Simulation summary

Ga2STe2 (Imm2) was studied in HSE06, where its volume per atom equals 29.5 Å³/atom.